DFT results

| compound | symmetry | method | density [g/cm3] | density of states at the Fermi level [per eV per atom] |
|---|---|---|---|---|
| BaPtSn | P-6m2 | DFT (PBEsol) | 8.73 | 0.77 |